{"compound": "AlTi", "space_group": "P4/mmm", "system": "L10 structure, in shear on (110) along [1-10], other stresses relaxed", "method": "r²SCAN", "remark": "run without spin, though a magnetic state lies lower at the highest stress", "volume change (at 1.4% shear strain) [%]": 0.0, "volume change (at 3.5% shear strain) [%]": 0.0, "volume change (at 7% shear strain) [%]": 0.0, "volume change (at 10.5% shear strain) [%]": 0.0, "volume change (at 14% shear strain) [%]": 0.1, "volume change (at 17.5% shear strain) [%]": 0.2}
{"compound": "AlAs", "space_group": "F-43m", "system": "under a constant hydrostatic pressure of 8 GPa, in tension along [111], other stresses relaxed, stress and strain counted from the hydrostatic state", "method": "r²SCAN", "volume change (at 1% tensile strain) [%]": 0.5, "volume change (at 2.5% tensile strain) [%]": 1.2, "volume change (at 5% tensile strain) [%]": 2.4, "volume change (at 7.5% tensile strain) [%]": 3.8, "volume change (at 10% tensile strain) [%]": 5.3, "volume change (at 12.5% tensile strain) [%]": 6.9}
{"compound": "InP", "space_group": "F-43m", "system": "periodically ordered alloy containing 1 Sn_In per 8 In lattice sites, neutral In7SnP8 cell of symmetry F-43m, in shear on (111) along [11-2], other stresses relaxed", "method": "r²SCAN", "volume change (at 1.4% shear strain) [%]": 0.0, "volume change (at 3.5% shear strain) [%]": -0.1, "volume change (at 7% shear strain) [%]": -0.4, "volume change (at 10.5% shear strain) [%]": -0.9, "volume change (at 14% shear strain) [%]": -1.5, "volume change (at 17.5% shear strain) [%]": -2.1}
{"compound": "Si2Ti", "space_group": "P6_222", "system": "C40 structure, in shear on (0001) along [-12-10], other stresses relaxed", "method": "r²SCAN", "volume change (at 21% shear strain) [%]": 0.0, "volume change (at 24.5% shear strain) [%]": 0.3}